Zr₂Be₂SiB (Pmmn) was studied in anisotropic Eliashberg theory in r2SCAN, where its anisotropic Migdal–Eliashberg critical temperature T_c calculated with r²SCAN equals 0.0 K.
Within anisotropic Eliashberg theory in r2SCAN, CaSiH (Cmcm) is found to have an anisotropic Migdal–Eliashberg critical temperature T_c calculated with r²SCAN of 2.7 K.
Experiment gives Ti2InN (P63/mmc) a superconducting temperature of 7.3 K (Cr2AlC type, polycrystal, resistivity). Ti2InN (P63/mmc) was studied in anisotropic Eliashberg theory in r2SCAN, where its anisotropic Migdal–Eliashberg critical temperature T_c calculated with r²SCAN equals 1.9 K.
ZnInGa₃ (I4mm) was studied in anisotropic Eliashberg theory in r2SCAN, where its anisotropic Migdal–Eliashberg critical temperature T_c calculated with r²SCAN equals 4.4 K.
Li2MgPb (Fm-3m) was studied in anisotropic Eliashberg theory in r2SCAN, where its anisotropic Migdal–Eliashberg critical temperature T_c calculated with r²SCAN equals 0.3 K.
Within anisotropic Eliashberg theory in r2SCAN, LiCaPd₂H₆ (Fm3̄m) is found to have an anisotropic Migdal–Eliashberg critical temperature T_c calculated with r²SCAN of 1.4 K.
RuZn (P4/nmm) was studied in anisotropic Eliashberg theory in r2SCAN, where its anisotropic Migdal–Eliashberg critical temperature T_c calculated with r²SCAN equals 0.2 K.
ThOs₂Ge₂ (I4/mmm) was studied in anisotropic Eliashberg theory in r2SCAN, where its anisotropic Migdal–Eliashberg critical temperature T_c calculated with r²SCAN equals 0.3 K.
CuGaAl (P4mm) was studied in anisotropic Eliashberg theory in r2SCAN, where its anisotropic Migdal–Eliashberg critical temperature T_c calculated with r²SCAN equals 0.0 K.
Mo₂Al₃B₁₀ (P6/mmm) was studied in anisotropic Eliashberg theory in r2SCAN, where its anisotropic Migdal–Eliashberg critical temperature T_c calculated with r²SCAN equals 13.9 K.
TiAl2Si (I4/mmm) was studied in anisotropic Eliashberg theory in r2SCAN, where its anisotropic Migdal–Eliashberg critical temperature T_c calculated with r²SCAN equals 2.9 K.
Th₂Hg (I4/mcm) was studied in anisotropic Eliashberg theory in r2SCAN, where its anisotropic Migdal–Eliashberg critical temperature T_c calculated with r²SCAN equals 1.3 K.